Q: What does RPBE//rev-vdW-DF2 give for CH3CH(CH3)NH2* on Rh(111) (remark: the same calculation in rev-vdW-DF2 missed its lab check)?
A: The adsorption energy E_ads (negative = bound) is -0.47 eV and the reaction energy to form it from the gases CH4, NH3 and H2 is 2.10 eV.